{"formula": "an O vacancy near the interface of SiO2 on the polar faces of 4H-SiC (model 3)", "case": "3.1 Å into the amorphous SiO2 from interface 2, the C face, (000-1), of 4H-SiC against SiO2, at a site bonded to 2 Si, Fermi level at the VBM of 4H-SiC, against O2 molecules", "xc": "r²SCAN", "remark": "one site in one model; not checked against measurements", "E_f (q = 0) [eV]": 5.34}